Q: What does DFT-PBE give for Ti2CoAl (P4/mmm)?
A: The c-axis Drude plasma frequency is 3.626 eV, the orientationally averaged ρλ figure of merit is 10.75 10⁻¹⁶ Ω m², the basal-plane ρλ is 10.16 10⁻¹⁶ Ω m² and the bulk resistivity × MFP, c direction is 12.15 10⁻¹⁶ Ω m².

Task: estimate the DFT-PBEsol result for CoPt2Al (R3m).
Answer: c-axis Drude plasma frequency 3.664 eV, orientationally averaged ρλ figure of merit 8.370 10⁻¹⁶ Ω m², basal-plane ρλ 6.499 10⁻¹⁶ Ω m² and bulk resistivity × MFP, c direction 19.72 10⁻¹⁶ Ω m²

Task: estimate the PW91 result for Bi-I (at 6 GPa).
Answer: c-axis Drude plasma frequency 2.216 eV

Task: estimate the DFT-PBE result for TiCuAl2 (R3m) (remark: doubtful).
Answer: c-axis Drude plasma frequency 2.344 eV

Q: What does DFT-PBEsol give for FeCo2Pd (P4/mmm)?
A: The c-axis Drude plasma frequency is 6.329 eV, the orientationally averaged ρλ figure of merit is 7.040 10⁻¹⁶ Ω m², the basal-plane ρλ is 7.234 10⁻¹⁶ Ω m² and the bulk resistivity × MFP, c direction is 6.683 10⁻¹⁶ Ω m².

Task: estimate the DFT-PBE result for fct FePt.
Answer: c-axis Drude plasma frequency 5.992 eV, orientationally averaged ρλ figure of merit 7.780 10⁻¹⁶ Ω m², basal-plane ρλ 6.899 10⁻¹⁶ Ω m² and bulk resistivity × MFP, c direction 10.45 10⁻¹⁶ Ω m²

Q: What does DFT-PBE give for FePtNi2 (R-3m)?
A: The c-axis Drude plasma frequency is 4.853 eV, the orientationally averaged ρλ figure of merit is 6.459 10⁻¹⁶ Ω m², the basal-plane ρλ is 5.438 10⁻¹⁶ Ω m² and the bulk resistivity × MFP, c direction is 10.35 10⁻¹⁶ Ω m².

Task: estimate the DFT-PBE result for CoCu (P63/mmc).
Answer: c-axis Drude plasma frequency 5.699 eV, orientationally averaged ρλ figure of merit 6.578 10⁻¹⁶ Ω m², basal-plane ρλ 5.879 10⁻¹⁶ Ω m² and bulk resistivity × MFP, c direction 8.631 10⁻¹⁶ Ω m²